DFT results

According to DFT-PBEsol, Na$_{2}$Li$_{2}$ZrO$_{4}$ in C2/m has an electron effective mass of 0.60 m_e. According to DFT-PBEsol, CsPbSb in R3m (remark: doubtful) has an electron effective mass of 0.21 m_e.